Calculated properties

Formula, Space group, Method, Remark, Hole effective mass (harmonic mean over directions) [m₀]
KLaSn2O6, "P4/mmm, tetragonal", PBEsol, doubtful, 2.334
CdInGaTe4, P222, r²SCAN+rVV10, -, 0.263